Q: What does r2SCAN+U give for Mn3Cr2SnP6O24 [#1]?
A: The number of 3d electrons per manganese atom in filled states is 5.0, the centre of gravity of the occupied Mn 3d states with respect to the top of the valence band is -3.66 eV, the number of 3d electrons per chromium atom in filled states is 4.0, the centre of gravity of the occupied Cr 3d states with respect to the top of the valence band is -4.07 eV, the number of 5s electrons per tin atom in filled states is 0.6 and the centre of gravity of the occupied Sn 5s states with respect to the top of the valence band is -10.04 eV.

Task: estimate the r2SCAN+U result for NaCu2CmF8 [#97].
Answer: number of 3d electrons per copper atom in filled states 9.1, centre of gravity of the occupied Cu 3d states with respect to the top of the valence band -3.51 eV, occupation number n_6d per Cm atom 0.9, occupied Cm 6d band center relative to the VBM -4.24 eV, occupation number n_5f per Cm atom 7.1 and occupied Cm 5f band center relative to the VBM -0.30 eV

Q: What does DFT (r2SCAN) give for the Y-Zn-Al compound Y3Zn4Al2 [#12]?
A: The number of 4d electrons per yttrium atom in filled states is 2.4, the EF-referenced center of mass of the occupied Y 4d partial DOS is -1.93 eV, the number of 3d electrons per zinc atom in filled states is 9.9, the EF-referenced center of mass of the occupied Zn 3d partial DOS is -7.31 eV, the number of 3p electrons per aluminum atom in filled states is 2.9 and the EF-referenced center of mass of the occupied Al 3p partial DOS is -2.14 eV.

Task: estimate the DFT (r2SCAN) result for the Ba-Mg-Pt compound BaMgPt [#129].
Answer: number of 5p electrons per barium atom in filled states 6.0, EF-referenced center of mass of the occupied Ba 5p partial DOS -14.18 eV, number of 5d electrons per platinum atom in filled states 9.5 and EF-referenced center of mass of the occupied Pt 5d partial DOS -3.10 eV

Task: estimate the r2SCAN+rVV10 result for Pd2Se3S [#12].
Answer: number of 4d electrons per palladium atom in filled states 8.7, EF-referenced center of mass of the occupied Pd 4d partial DOS -4.10 eV, number of 4p electrons per selenium atom in filled states 4.2, EF-referenced center of mass of the occupied Se 4p partial DOS -3.63 eV, number of 3p electrons per sulfur atom in filled states 4.4 and EF-referenced center of mass of the occupied S 3p partial DOS -3.62 eV

Q: What does r2SCAN+U give for the strontium iron chromium oxide Sr2FeCrO6 [#1]?
A: The number of 3d electrons per iron atom in filled states is 5.7, the centre of gravity of the occupied Fe 3d states with respect to the top of the valence band is -5.75 eV, the number of 3d electrons per chromium atom in filled states is 3.9, the centre of gravity of the occupied Cr 3d states with respect to the top of the valence band is -3.92 eV, the number of 2p electrons per oxygen atom in filled states is 5.1 and the centre of gravity of the occupied O 2p states with respect to the top of the valence band is -2.67 eV.

Task: estimate the DFT (r2SCAN) result for LaIr2As2 [P4/nmm].
Answer: number of 5d electrons per lanthanum atom in filled states 2.3, EF-referenced center of mass of the occupied La 5d partial DOS -3.00 eV, number of 4f electrons per lanthanum atom in filled states 0.2, EF-referenced center of mass of the occupied La 4f partial DOS -1.99 eV, number of 5d electrons per iridium atom in filled states 7.9 and EF-referenced center of mass of the occupied Ir 5d partial DOS -3.27 eV

Q: What does DFT (r2SCAN) give for the iron palladium telluride Fe4Pd15Te [#123]?
A: The number of 5p electrons per tellurium atom in filled states is 3.9 and the EF-referenced center of mass of the occupied Te 5p partial DOS is -5.14 eV.

Q: What does r2SCAN+rVV10 give for RhTe6Br3 [#167]?
A: The number of 4d electrons per rhodium atom in filled states is 8.3, the centre of gravity of the occupied Rh 4d states with respect to the top of the valence band is -2.32 eV, the number of 5s electrons per tellurium atom in filled states is 1.9, the centre of gravity of the occupied Te 5s states with respect to the top of the valence band is -10.98 eV, the number of 5p electrons per tellurium atom in filled states is 3.8 and the centre of gravity of the occupied Te 5p states with respect to the top of the valence band is -2.92 eV.

Task: estimate the DFT (r2SCAN) result for KSbO2 [#15].
Answer: number of 3p electrons per potassium atom in filled states 6.0, centre of gravity of the occupied K 3p states with respect to the top of the valence band -12.87 eV, number of 5s electrons per antimony atom in filled states 1.4, centre of gravity of the occupied Sb 5s states with respect to the top of the valence band -6.66 eV, number of 5p electrons per antimony atom in filled states 1.7 and centre of gravity of the occupied Sb 5p states with respect to the top of the valence band -3.38 eV

Q: What does r2SCAN+rVV10 give for La3CuSiSe7 [P63]?
A: The number of 5d electrons per lanthanum atom in filled states is 1.8, the number of 4f electrons per lanthanum atom in filled states is 0.2, the centre of gravity of the occupied La 4f states with respect to the top of the valence band is -1.39 eV, the number of 3d electrons per copper atom in filled states is 9.7, the centre of gravity of the occupied Cu 3d states with respect to the top of the valence band is -1.57 eV and the number of 3p electrons per silicon atom in filled states is 2.3.

Task: estimate the DFT (r2SCAN) result for Cs2BaCu3F12 [C2/m].
Answer: number of 2p electrons per fluorine atom in filled states 5.7 and EF-referenced center of mass of the occupied F 2p partial DOS -3.50 eV

Task: estimate the DFT (r2SCAN) result for the lead bismuth fluoride PbBiF7 [#4].
Answer: number of 6p electrons per bismuth atom in filled states 0.9, centre of gravity of the occupied Bi 6p states with respect to the top of the valence band -4.13 eV, number of 2p electrons per fluorine atom in filled states 5.6 and centre of gravity of the occupied F 2p states with respect to the top of the valence band -2.61 eV

Q: What does DFT (r2SCAN) give for Cs3BiPa2O9 [P-3m1]?
A: The number of 6d electrons per protactinium atom in filled states is 1.7, the centre of gravity of the occupied Pa 6d states with respect to the top of the valence band is -2.75 eV, the number of 5f electrons per protactinium atom in filled states is 1.5, the centre of gravity of the occupied Pa 5f states with respect to the top of the valence band is -1.48 eV, the number of 2p electrons per oxygen atom in filled states is 4.8 and the centre of gravity of the occupied O 2p states with respect to the top of the valence band is -1.50 eV.

Task: estimate the DFT (r2SCAN) result for MgPt2Sn2 [C2/m].
Answer: number of 5d electrons per platinum atom in filled states 9.2, EF-referenced center of mass of the occupied Pt 5d partial DOS -3.45 eV, number of 5s electrons per tin atom in filled states 1.5, EF-referenced center of mass of the occupied Sn 5s partial DOS -7.91 eV, number of 5p electrons per tin atom in filled states 2.9 and EF-referenced center of mass of the occupied Sn 5p partial DOS -3.62 eV

Task: estimate the DFT (r2SCAN) result for CoNi2InC [P4/mmm].
Answer: number of 5p electrons per indium atom in filled states 2.4, EF-referenced center of mass of the occupied In 5p partial DOS -4.14 eV, number of 2p electrons per carbon atom in filled states 3.5 and EF-referenced center of mass of the occupied C 2p partial DOS -5.57 eV

Q: What does DFT (r2SCAN) give for the Zr-Zn compound ZrZn8 [#139]?
A: The number of 4d electrons per zirconium atom in filled states is 4.1, the EF-referenced center of mass of the occupied Zr 4d partial DOS is -2.06 eV, the number of 3d electrons per zinc atom in filled states is 10 and the EF-referenced center of mass of the occupied Zn 3d partial DOS is -7.81 eV.

Q: What does DFT (r2SCAN) give for the lanthanum cobalt silicide La2Co3Si [#166]?
A: The number of 5d electrons per lanthanum atom in filled states is 2.5, the EF-referenced center of mass of the occupied La 5d partial DOS is -2.66 eV, the number of 4f electrons per lanthanum atom in filled states is 0.3, the EF-referenced center of mass of the occupied La 4f partial DOS is -1.60 eV, the number of 3d electrons per cobalt atom in filled states is 7.9 and the EF-referenced center of mass of the occupied Co 3d partial DOS is -1.66 eV.

Task: estimate the DFT (r2SCAN) result for the Mg-Au-In compound Mg5Au4In [#123].
Answer: number of 5d electrons per gold atom in filled states 9.8, EF-referenced center of mass of the occupied Au 5d partial DOS -5.12 eV, number of 5s electrons per indium atom in filled states 1.5, EF-referenced center of mass of the occupied In 5s partial DOS -5.44 eV, number of 5p electrons per indium atom in filled states 2.8 and EF-referenced center of mass of the occupied In 5p partial DOS -2.99 eV

Task: estimate the DFT (r2SCAN) result for the barium strontium niobium oxide BaSrNb2O6 [#123].
Answer: number of 5p electrons per barium atom in filled states 5.9, EF-referenced center of mass of the occupied Ba 5p partial DOS -14.22 eV, number of 4d electrons per niobium atom in filled states 3.0, EF-referenced center of mass of the occupied Nb 4d partial DOS -5.36 eV, number of 2p electrons per oxygen atom in filled states 5.0 and EF-referenced center of mass of the occupied O 2p partial DOS -5.94 eV

Task: estimate the DFT (r2SCAN) result for the Y-Zr-Co compound Y5Zr4Co4 [#87].
Answer: number of 4d electrons per yttrium atom in filled states 2.1, EF-referenced center of mass of the occupied Y 4d partial DOS -1.62 eV, number of 4d electrons per zirconium atom in filled states 3.1, EF-referenced center of mass of the occupied Zr 4d partial DOS -1.45 eV, number of 3d electrons per cobalt atom in filled states 7.8 and EF-referenced center of mass of the occupied Co 3d partial DOS -2.10 eV

Task: estimate the DFT (r2SCAN) result for Sc6GeS5 [#12].
Answer: number of 3p electrons per sulfur atom in filled states 4.8 and EF-referenced center of mass of the occupied S 3p partial DOS -5.49 eV

Task: estimate the r2SCAN+rVV10 result for C9H11ClN6O2 [#4].
Answer: number of 2p electrons per carbon atom in filled states 2.5, centre of gravity of the occupied C 2p states with respect to the top of the valence band -5.45 eV, number of 1s electrons per hydrogen atom in filled states 0.7, centre of gravity of the occupied H 1s states with respect to the top of the valence band -5.31 eV, number of 2p electrons per oxygen atom in filled states 4.6 and centre of gravity of the occupied O 2p states with respect to the top of the valence band -3.17 eV

Q: What does DFT (r2SCAN) give for the Ni-Ir-Ga compound NiIr3Ga3 [#65]?
A: The number of 4p electrons per gallium atom in filled states is 2.2 and the EF-referenced center of mass of the occupied Ga 4p partial DOS is -4.63 eV.